First-principles data

RPBE predicts that Al substituting for Rh at the Σ5 (310)[001] symmetric tilt grain boundary in RhAl with the CsCl structure (Γ = 1/0.84 nm⁻² (antisite atoms)) (remark: not checked against measurements) has an energy change on moving the solute from a substitutional site in bulk RhAl to the most stable segregation site of -1.88 eV.

r2SCAN meta-GGA predicts that Cl substitution for Al at the coincidence-lattice interface between RhAl(110) and O-terminated α-quartz SiO2(0001) (solute replacing the most open Al atom, one per 1.25 nm², 10:6 surface-cell coincidence, 0° rotation, strain on SiO2 0.9% and -1.1%) (remark: not checked against measurements; an idealized interface, with no sites tried inside the SiO2; the partner has distorted; a lower structure may exist; a lower, rearranged form isn't counted; the solute relaxes over 1 Å off that site) has a segregation energy relative to a substitutional site in bulk RhAl (negative = favorable segregation) of -2.91 eV.